DFT results

[r²SCAN+rVV10 + transition-state theory with a kT/h prefactor] non-defective Si-O bond near the SiO2-on-4H-SiC interface (polar faces, model 4), 1.4 Å into the amorphous SiO2 from interface 1, the Si face, (0001), of 4H-SiC against SiO2, total charge 0, reaction: Si-O + H2 → Si-H + H-O (remark: one path at one site in one model; not checked against measurements): common logarithm of the forward rate coefficient in s⁻¹, with zero-point correction, at 125 °C = -17.4, common logarithm of the forward rate coefficient in s⁻¹, with zero-point correction, at 400 °C = -4.8, zero-point-corrected log10 of the reverse reaction rate in s⁻¹ at 125 °C = 3.2, zero-point-corrected log10 of the reverse reaction rate in s⁻¹ at 400 °C = 7.4
[r²SCAN+rVV10 + transition-state theory with a kT/h prefactor] SiO2/Si0.75Ge0.25(001) strained to Si, Si dangling bond (backed by two Si and one Ge, a model of the Pb1 centre) near the interface, 1.0 Å into the Si0.75Ge0.25 from interface 1, total charge 0, reaction: Si• + NH3 → Si-NH2 + H (remark: one path at one site in one model; the bonds that change differ from those named; the released atom ends up bonded, not free; not checked against measurements): common logarithm of the forward rate coefficient in s⁻¹, with zero-point correction, at 125 °C = -6.0, common logarithm of the forward rate coefficient in s⁻¹, with zero-point correction, at 400 °C = 2.0